At the r²SCAN level, Ni8Bi8SI in P4, tetragonal shows an ωp of 2.38 eV, a square root of the mean-square Fermi velocity of 3.13 ×10⁵ m/s, an interconnect figure of merit ρλ of 28.7 ×10⁻¹⁶ Ω m², a minimum plasma frequency of 1.49 eV, a Drude plasma energy (maximum over directions) of 3.54 eV and a ρ × λ (best axis) of 13.0 ×10⁻¹⁶ Ω m².
According to r²SCAN, SrRuO3 in C2/c has an average net Bader charge per Sr atom of 1.62 e, an average net Bader charge per Ru atom of 1.78 e and an average net Bader charge per O atom of -1.13 e.
According to r2SCAN+rVV10, BaSr2As2 in P-3m1, trigonal has an average atomic basin volume of barium from Bader analysis of 30.6 Å3, an average atomic basin volume of strontium from Bader analysis of 22.8 Å3 and an average atomic basin volume of arsenic from Bader analysis of 51.5 Å3.
At the r²SCAN level, ScMnZn17 in R3m shows an enthalpy of formation of -0.09 eV atom⁻¹.